Calculated properties

Ta₂Be (I4/mcm) by DFT-PBEsol => cell volume per atom 14.5 A^3/atom
Sn₃Si₈Ge (P31m), neutral Si vacancy defect (next to 1 Ge and 3 Sn), periodic cell with 36 atoms by DFT-r2SCAN => calculated gap between the highest occupied and lowest unoccupied levels 0.000 eV
AlPd₂ (Pnma) by DFT-PBE => unit-cell edge length a 5.477 Å, lattice parameter b 4.104 Å, unit-cell edge length c 7.877 Å, mass per unit volume 8.998 g/cm3, avg. NN distance rNN 2.571 Å, min. internuclear distance 2.571 Å; vs lab value: density = 9.339 g/cm³ (X-ray)
ZrO₂ (zirconium dioxide) (Pca2₁), (100) slab, film thickness 10.4 Å by DFT (LDA) => surface energy γ 1.68 J m⁻²; vs lab value: ZrO2 (amorphous): mean surface energy = 0.5 J/m² (surface in air, drop solution calorimetry)
Bi₄Se₃SI₄ (Pm) by DFT (LDA) => cell volume per atom 30.7 A^3/atom
α-quartz silicon dioxide, (0001) slab, film thickness 7.3 Å by DFT-PBEsol => conduction band minimum below the vacuum level 4.91 eV; vs lab value: SiO2 (amorphous): electron affinity = 0.9 eV (298 K)
TiSi2-type titanium digermanide, (010) slab, film thickness 4.3 Å by DFT-r2SCAN => N(E) within ~0.2 eV of EF 0.608 states/eV per atom
Ba₃NBi (Pm3̄m) by DFT-PBEsol => cell volume per atom 32.7 A^3/atom